formula, method, remark, C–C bond length in the adsorbate [Å], r(Co–N) within the adsorbate [Å], longest cobalt-chlorine bond length in the adsorbate [Å]
CoSi2(110) slab with Co/Si termination carrying adsorbed Co(CH3N(CH2)CH2CH2N(CH3)CH3)Cl2, rev-vdW-DF2, "some starts fell apart, so it may be short-lived", 1.53, 2.30, 2.25